formula; space group; system; functional; remark; surface energy [J/m2]
(112̄0) MgHgO₂ surface; #156; 6.7 Å thick film; DFT-PBE; doubtful: it includes the strain energy of another functional's geometry; 0.7